DFT results

When InGa2Al3P6 (Cm) is calculated with DFT (PBEsol), the electron band mass is 0.25 m_0.
When In2Ga2AlAs3P2 (Cm) is calculated with DFT (r2SCAN), the electron band mass is 0.08 m_0.
We ran PBE+D3(BJ) on a sheet of Ga2Te2ClI (P2/m) (2 layers) (remark: doubtful) and found that its electron band mass is 0.47 m_0.
When Al3In2As3Sb2 (Cm) is calculated with PBEsol+D3(BJ), the electron band mass is 0.07 m_0.
We ran DFT (PBE) on sulvanite-type copper niobium sulfide (P-43m) and found that its electron band mass is 1.27 m_0.
When Al2B4PN5 (C222) is calculated with DFT (PBEsol) (remark: doubtful), the electron band mass is 0.39 m_0.
When MgSiO3 (R32) is calculated with revPBE+D3, the electron band mass is 0.37 m_0.
When a 2D sheet of ordered Sn0.75Ge0.25O is calculated with DFT (LDA), the electron band mass is 0.83 m_0.
We ran LAK on GeBi2Se2Te2 (R3m) and found that its electron band mass is 0.17 m_0.
We ran DFT (PBE) on MgSnPbBr6 (P312) and found that its electron band mass is 0.35 m_0.
When HfPbGeSiO8 (P-1) is calculated with DFT (r2SCAN), the electron band mass is 0.37 m_0.
When ordered Ga0.5Al0.5As0.5Sb0.5 (P3m1) is calculated with DFT (PBEsol) (remark: doubtful: the gap is so narrow that the bands may be inverted), the electron band mass is 0.11 m_0.